DFT results

formula, symmetry, case, theory, remark, result
gas-phase reaction Zn(SiH3)Cl → Zn(SiH3) + Cl, -, -, ωB97M(2)//PBE0-D3(BJ), -, bond dissociation enthalpy at 298 K 451.2 kJ/mol
"SrHfO3 (perovskite, 8 f.u. cell, 1 Ta in place of Hf, 1 N in place of O)", -, "stress-free P1 cell, most stable ordering found, pseudocubic frame with a ≤ b ≤ c, single-domain state at 0 K, strain held fixed", r2SCAN+rVV10 with PBEsol's Born charges and ε∞, "this method missed its lab check; the cell is polar, so this may be a frozen ferroelectric's response", mean static permittivity 30.8; static permittivity along a 31.1; static permittivity along b 30.4; static permittivity along c 30.8
(213) twin boundary in θ-CuAl2, -, -, r2SCAN, may include another fault beside the boundary, shortest Al-Al distance 2.67 Å; shortest Al-Cu distance 2.44 Å; shortest Cu-Cu distance 2.33 Å
CoSi2, #225, "fluorite phase, compressive loading parallel to [111], uniaxial stress condition", r2SCAN, past the first instability in r2SCAN, strain energy (at 19.3% compressive strain) 571.0 meV/atom; strain energy (at 19.7% compressive strain) 599.1 meV/atom; strain energy (at 20% compressive strain) 617.6 meV/atom; strain energy (at 20.5% compressive strain) 649.4 meV/atom; strain energy (at 21% compressive strain) 680.6 meV/atom; strain energy (at 22% compressive strain) 737.1 meV/atom